Calculated properties

## amorphous Si40C44H60 (SiC:H, [H] = 42 at.%), reaction Si-CH3 + NH3 → Si-NH2 + CH4 of one molecule with one Si-CH3 bond, at one typical 1.88 Å bond of the attacked SiC4 unit, leaving-group C attached to 3 H and 1 Si, its other bonds at 106°, 108° and 120° to this one
r2SCAN on r2SCAN+rVV10 geometries results
remark: the same calculation in r2SCAN+rVV10 missed its lab check on reaction energies; the glass is a bond-switching model
E_products − E_reactants (free molecule and empty glass as reactants, byproduct removed to the gas phase): -0.79 eV

## niobium and nitrogen co-doped monoclinic ZrO2 (P21/c) with cation-site and anion-site dopant fractions of 12.5% and 6.25% respectively, no applied stress, one SQS realization with cell contents Zr28Nb4O60N4
r2SCAN+rVV10 results
remark: not checked against measurements
VRH bulk modulus: 190 GPa
VRH shear modulus: 94 GPa

## gaseous RhCl2(NH2), name: amidodichlororhodium
ωB97X-D3(BJ) results
remark: a ground state's spin is unsure
E_ZPE: 0.776 eV
lowest vibrational frequency in the harmonic approximation: 62 cm-1
maximum harmonic wavenumber ν̃_max: 3642 cm-1

## gas-phase reaction Ir(acac)(COD) + Si2H6 → Ir(SiH3)2(acac)(COD), acac: acetylacetonate, cod: 1,5-cyclooctadiene
ωB97X-D3(BJ) results
first reactant's Hirshfeld charge on iridium: 0.20 e
Si-Si bond length (reacting bond, second reactant): 2.33 Å
Mayer bond order (MBO) of the second reactant's reacting Si–Si bond: 0.95
net atomic charge of the reacting Si in reactant 2 by Hirshfeld partitioning: 0.2 e